Calculated properties

Within BEEF-vdW on rev-vdW-DF2 geometries, an ordered monolayer of the alcohol C8H18O (R-OH → RO* + H*, R = octyl, H* on a surface anion) on bare wurtzite ZnO(10-10) (remark: not checked against measurements; a small difference, which magnifies errors; at one density or more, protons moved, so the layer isn't quite the equation's product) is found to have a reaction energy ΔE_r per molecule inserted into the monolayer (from 2.98 to 3.98 molecules/nm², negative if downhill) of -1.6 eV and a reaction energy ΔE_r per molecule inserted into the monolayer (from 3.98 to 4.47 molecules/nm², negative if downhill) of -1.2 eV. a 3C-SiC crystal (F-43m) with 3.0×10²¹ thallium atoms per cubic centimeter incorporated on 6.25% of its carbon sites (periodic neutral impurities, r2SCAN lattice of the undoped host, spin-orbit coupling neglected) was studied in LAK on r²SCAN geometries (remark: not checked against measurements; its carriers are neither clearly free nor bound; the valence band edge is ill-defined), where its computed Tl p in-gap level position (minority spin, mean) relative to the valence band maximum equals 1.79 eV, its computed bottom of the minority-spin thallium p level in the gap above the valence band edge equals 1.25 eV, its computed upper edge of the minority-spin Tl p in-gap level relative to the VBM equals 2.28 eV, its occupation of the Tl p level in the gap, minority spin equals 64 % and its share on Tl of the minority-spin Tl p level in the gap equals 30 %. aniline adsorbed on α-cristobalite SiO2(101) with 4.9 Si-H per nm² (coverage 0.61 per nm², intact) was studied in ωB97M-V//r²SCAN+rVV10 (remark: not checked against measurements), where its adsorption energy (negative if bound) equals -0.51 eV. Within r²SCAN+rVV10, polar orthorhombic Hf0.5Zr0.5O2 (space group Pca2_1) with 6.25% of the cations replaced by Ca and 12.5% by Ta (zero stress, one Hf13Zr13Ta4Ca2O64 special quasirandom structure (SQS)) is found to have a one third of the trace of the static dielectric tensor at fixed strain of 24.2, a κ along the long axis a (static, fixed strain) of 21.1, a clamped static relative permittivity along b of 26.4 and a low-frequency dielectric constant along [001], the polar axis, at constant strain of 25.0. Within DFT-r2SCAN, an O atom (bonded to 2 Ga and 2 Zn; 3.01 Å from the defect) at an O vacancy holding one H (charge +1; as H on metal; the missing O was bonded to 1 In, 1 Ga and 2 Zn; nearest metals Zn at 1.9 Å, Zn at 1.9 Å, In at 2.2 Å, Ga at 2.5 Å and Ga at 3.6 Å) in amorphous In-Ga-Zn oxide (In:Ga:Zn = 1:4:1) (remark: such values missed their lab check; a learned potential made the glass) is found to have an oxygen-17 quadrupolar coupling C_Q of -2.55 MHz and a quadrupolar asymmetry parameter η_Q of 0.64. Within ωB97M-V/SMD//B3LYP-D4 with no outer waters, aqueous [Fe(C4H4O6)(OH)(H2O)3]⁻ (distorted trigonal bipyramidal, quintet, ligand bound by 1 carboxyl O, protonated at alcohol O ×2; ligand, in any protonation state: L-tartrate) is found to have an E_HOMO of -8.200 eV, a lowest unoccupied MO energy (orbital may be spatially diffuse) of 0.748 eV, a Gibbs energy of solvation in a continuum solvent of -299.2 kJ mol⁻¹ and a μ about the COM of 3.19 D. The band of the rock of CH3 bonded to Ir (2 modes per cell) at the reacting site before the step Me* + H* → CH4 (earlier: CH4 dissociates at a bond to H) on bare (111)-oriented Ir (cell area 1.0 nm²) was studied in r²SCAN+rVV10 (remark: such values missed their lab check in r2SCAN+rVV10), where its intensity-weighted centroid of the harmonic frequencies equals 765 1/cm and its vibrational wavenumber in the harmonic approximation with hydrogen exchanged for deuterium equals 564 1/cm. Within DFT-r2SCAN, cleavage fracture on (10-10) planes in hexagonal Si (silicon) in P63/mmc (lonsdaleite-type (2H) structure, cleaved between planes 2.21 Å apart) is found to have a traction at a rigid opening displacement of 0.15 Å of 12.4 GPa, a traction at a rigid opening displacement of 0.3 Å of 19.2 GPa, a traction at a rigid opening displacement of 0.45 Å of 22.5 GPa, a traction at a rigid opening displacement of 0.6 Å of 23.5 GPa, a traction at a rigid opening displacement of 0.8 Å of 22.6 GPa and a traction at a rigid opening displacement of 1.05 Å of 18.5 GPa. Within DFT-PBEsol, the [1-10] step on the (110) surface of cubic Rh (rhodium metal) in Fm-3m (vicinal model: unreconstructed (7 7 -1), single-height steps, terrace width = 13.2 Å) (remark: the same calculation in r2SCAN+rVV10 missed its lab check; not converged with the slab's thickness or the k-mesh) is found to have a ledge formation energy per edge repeat unit of 1 meV and a step line energy of 0.6 meV/Å. Within binary-encounter-Bethe (BEB) theory on G0W0 levels//ωB97X-D3(BJ), gaseous NbF5 (name: niobium pentafluoride) (remark: not checked against measurements) is found to have a ⟨σ_ion v⟩ for Maxwellian electrons at kT_e = 2 eV of 1.8e-17 m³/s, a ⟨σ_ion v⟩ for Maxwellian electrons at kT_e = 3 eV of 3.6e-16 m³/s, a ⟨σ_ion v⟩ for Maxwellian electrons at kT_e = 5 eV of 4.5e-15 m³/s and a ⟨σ_ion v⟩ for Maxwellian electrons at kT_e = 10 eV of 3.8e-14 m³/s. Within DFT-r2SCAN, a Ti interstitial (Ti_i) in cubic scandia (lowest-energy state along the hop path) (remark: not checked against measurements) is found to have a defect relaxation volume in charge state +2 at E_F = E_VBM of 11.1 Å³ and a ΔV_rel (q = +2, E_F = E_C) of 13.7 Å³. An O atom (neighbours Ga at 1.84 Å (which has 4 O), In at 2.02 Å (6 O), In at 2.10 Å (6 O); 2.98 Å from the defect) at an O vacancy (charge 0; the missing O was bonded to 2 Ga and 1 Zn; nearest metals Ga at 1.5 Å, Ga at 1.7 Å, Zn at 2.1 Å, Ga at 3.2 Å and In at 3.5 Å) in non-crystalline In–Ga–Zn oxide with [In]:[Ga]:[Zn] = 10:1:1 was studied in HSE06 on r²SCAN geometries (remark: such values missed their lab check; a learned potential made the glass; it may ionize in a larger cell), where its oxygen-17 quadrupolar coupling C_Q equals 5.40 MHz and its quadrupolar asymmetry parameter η_Q equals 0.65.